formula, case, functional, remark, result
InGaZnO4 quenched into the amorphous state at 3 K ps⁻¹, "O atom (bonded to 2 Ga and 1 Zn; 3.48 Å from the defect) at an O vacancy (charge +2; the missing O was bonded to 1 In and 2 Ga; nearest metals Ga at 2.2 Å, In at 2.5 Å, Ga at 2.7 Å, Ga at 3.2 Å and In at 3.7 Å)", LAK on r²SCAN geometries, such values missed their lab check; a learned potential made the glass; includes a lasting rearrangement of the glass, quadrupole coupling C_Q of ¹⁷O 4.57 MHz
"amorphous mixed oxide of indium, gallium and zinc in the atomic proportions 1:3:6", "O atom (bonded to 1 Ga and 3 Zn at 1.84 to 2.07 Å), melt-quench model no. 3, without defects", DFT-r2SCAN, such values missed their lab check; a learned potential made the glass, quadrupole coupling C_Q of ¹⁷O -1.97 MHz; field-gradient asymmetry η 0.87